PBEsol run on Cu₃V in Pmmn (remark: without LO-TO splitting) finished: highest optical phonon frequency at Γ = 284 cm⁻¹